First-principles data

| Compound | Space group | System | Functional | Donor ionization energy [eV] | Acceptor charge transition level referenced to the VBM [eV] | Deepest defect transition level, from the nearer of the VBM and CBM [eV] | Defect-related photoluminescence (PL) peak energy [eV] | Classical capture barrier [eV] |
|---|---|---|---|---|---|---|---|---|
| ZrO2 | Pca21 | In on Zr's site | r2SCAN, against HSE06's band edges | 4.79 | 0.80 | 0.80 | 3.63 | 3.08 |